Simulation summary

| Formula | Space group | System | Theory | Remark | Result | experiment |
|---|---|---|---|---|---|---|
| Ba5B4O10F2 | C2/c | - | DD-r2SCANH with spin-orbit coupling | - | computed band-gap energy 8.2 eV | - |
| NbOF$_{3}$ (niobium oxytrifluoride) | Cc | - | DFT-r2SCAN | - | volume 14 Å³/atom | - |
| Ba$_{2}$OSe | Pnma | - | Meep, on r2SCAN+rVV10 with the gap of HSE06 | - | wire-grid polarizer extinction ratio at 193 nm 44.9 dB; transmittance of the wire-grid polariser at a wavelength of 193 nm 28 % | - |
| Mg$_{3}$BeS$_{4}$ | Pmn2$_{1}$ | - | DD-r2SCANH | - | computed band-gap energy 5.8 eV | - |
| Zr$_{2}$GeO$_{6}$ | Pbcn | - | DFT-r2SCAN | - | incompressibility 193 GPa | - |
| MnGa$_{3}$O$_{6}$ | P1 | - | r2SCAN+U | - | volume 10 Å³/atom | - |
| HfVSi | P4/nmm | - | DFT-r2SCAN | - | shear elastic modulus 80 GPa; Young's modulus E 207 GPa | - |
| NiCuGa$_{4}$ | P4/mmm | - | DFT-r2SCAN | - | redness minus yellowness (a* − b*) 23 | - |
| Lu$_{3}$ZrN$_{4}$ | P6$_{3}$/mmc | - | DFT-r2SCAN | - | net transport spin polarization along the majority-spin direction 0.00 %; minimum directional plasma frequency 0.38 eV; maximum directional plasma frequency ω$_{p}$,max 0.47 eV; bulk resistivity times mean free path, ρ$_{0λ}$ 372.9 10⁻¹⁶ Ω m²; resistivity–mean free path product along the most favorable axis 332.7 10⁻¹⁶ Ω m²; worst-axis ρλ product 491.9 10⁻¹⁶ Ω m² | - |
| Pb7Mn2Si6O21 | R-3 | - | DFT-r2SCAN | - | volume 14 Å³/atom | - |
| Sb$_{2}$TeSe$_{2}$ | Pnma | - | r2SCAN+rVV10 | - | computed band-gap energy 1.0 eV | - |
| Al$_{7}$O$_{3}$(PO$_{4}$)$_{5}$ | P1 | - | DFT-r2SCAN | - | heat of formation -2.9 eV atom⁻¹ | - |
| XeF$_{2}$ (xenon difluoride) | I4/mmm | - | DFT-HSE06 | - | computed band-gap energy 4.3 eV | - |
| KErO$_{2}$ | R$\bar{3}$m | - | DFT-r2SCAN | 4f moments left out | magnetic moment 0.0 Bohr magnetons per atom | - |
| CoNi$_{2}$Ga$_{2}$Ge | P2$_{1}$2$_{1}$2$_{1}$ | - | DFT-r2SCAN | - | shear elastic modulus 79 GPa; Young's modulus E 206 GPa | - |
| Ca$_{4}$Dy$_{2}$NiAl$_{2}$O$_{11}$ | Immm | - | DFT-HSE06 | 4f levels left out | computed lowest direct bandgap 4.46 eV | - |
| 4H-gallium(III) phosphide | P6$_{3}$mc | temperature: 300 | DFT-HSE06 | - | lattice thermal conductivity along the c axis at room temperature (BTE, HSE06) 85.31 W/m-K | GaP (zincblende, F-43m): thermal conductivity = 110 W/(m K) (298 K) |
| Cs$_{3}$Au$_{7}$ | Cmmm | (201) surface plane | r2SCAN+rVV10 | - | WF 2.7 eV | - |
| Bi$_{2}$CdTe$_{4}$ | R$\bar{3}$m | temperature: 600, bands: hse06, doping: 19 | Boltzmann transport with scattering in proportion to the density of states (r2SCAN's bands fitted to HSE06's, with spin-orbit coupling) | - | n-type Seebeck coefficient S (10¹⁹ cm⁻³, 600 K, DOS-proportional scattering) -81 μV/K; Seebeck coefficient α at n$_{h}$ = 10¹⁹ cm⁻³ and T = 600 K with relaxation time τ ∝ 1/DOS -29 μV/K | - |
| Ti$_{2}$BeB$_{3}$ | Imm2 | - | DFT-r2SCAN | - | shear elastic modulus 223 GPa; Young's modulus E 500 GPa | - |
| ZrSnO$_{4}$ | Pca2$_{1}$ | wavelength: 193, thickness: 1200, diameter: 40, bias: 3, gap: HSE06, bands: semilocal | HSE06, with r2SCAN's spin-orbit correction | - | computed photodiode band gap 4.60 eV | - |
| Lu3Au3Bi4 | I-43d | temperature: 300, bands: hse06, carriers: holes, doping: 19 | r2SCAN's bands fitted to HSE06's (with spin-orbit coupling) | - | bandgap of the input band structure (HSE06 with SOC) 0.41 eV | - |
| PtBaH3 | C2/c | - | r2SCAN+rVV10 | - | dn_avg/dP 35.42 10⁻³ per GPa; largest stress-optical coefficient 85.5 per TPa; maximum M$_{2}$ (longitudinal acoustic mode) 126.98 10⁻¹⁵ s³/kg; Brillouin figure (n⁷p²/ρv)_max 1955.2 10⁻⁹ m² s/kg | - |
| CsDy$_{3}$Se$_{5}$ | Pnma | (101) surface plane | r2SCAN+rVV10 | - | surface energy 0.5 J/m^2 | - |
| KSrBiTeO$_{6}$ | Pc | - | DFT-r2SCAN | - | shear elastic modulus 54.7 GPa; Young's modulus E 143 GPa | - |
| 2H-WS2 | P63/mmc | - | r2SCAN+rVV10, quasi-harmonic to first order | - | α$_{c}$ (300 K, r²SCAN) 9.5 ×10⁻⁶ K⁻¹ | - |
| AgCuInGaTe$_{4}$ | I$\bar{4}$ | temperature: 900, bands: hse06, carriers: holes, doping: 19 | phonons at Γ and the response to a field (r2SCAN+rVV10) | - | static relative permittivity supplied to AMSET 13.0; effective polar optical phonon energy 21 meV | - |
| Ir$_{4}$ZnAl$_{3}$ | Im$\bar{3}$m | spin-orbit: if heavy | the Boltzmann equation for a metal (r2SCAN, scaled by Ziman's formula, with PBEsol's spin-orbit correction) | - | phonon-limited resistivity at 77 K from the Ziman formula (r2SCAN, including any spin-orbit correction) 0.40 μΩ-cm | - |
| In$_{4}$Sn(PF$_{6}$)$_{4}$Cl$_{2}$ | C2 | - | r2SCAN+rVV10 | - | shear elastic modulus 5 GPa; Young's modulus E 13 GPa | - |
| CuBe2AlTe4 | I-42m | - | r2SCAN+rVV10 | - | crystallographic density D$_{x}$ 5.18 g/cc; ΔE vs. competing phases 17 meV per atom; E$_{coh}$ 3.61 eV atom⁻¹ | - |
| Zr$_{8}$Al$_{4}$C$_{11}$ | R$\bar{3}$m | - | DFT-r2SCAN | - | magnetic moment 0.0 Bohr magnetons per atom | - |
| Fe5AlB2 | I4/mcm | (102) surface | DFT-r2SCAN | - | WF 4.5 eV | - |